| Compound | Functional | Remark | Schottky barrier to the conduction band [eV] | Schottky barrier to the valence band [eV] |
|---|---|---|---|---|
| tetragonal AlGaAs2(112) [zincblende (110)] contacted by fcc Au(110), fit 2 | r2SCAN+rVV10 with HSE06 band edges | this method failed a lab check: a barrier's change between two metals on one substrate | 1.02 | 0.727 |